rhombohedral Ba₆Co₂ON₆ in R3̄, No. 148 by r2SCAN with spin–orbit coupling → orbital moments (spins along [1 0.14 −0.76], Ba) -0.002 μB, orbital moments (spins along [1 0.14 −0.76], Co) -0.003 μB, orbital moments (spins along [1 0.14 −0.76], N) 0.009 μB, orbital moments (spins along [0.73 1 0.09], Ba) 0.000 μB, orbital moments (spins along [0.73 1 0.09], Co) 0.039 μB, orbital moments (spins along [0.73 1 0.09], N) 0.000 μB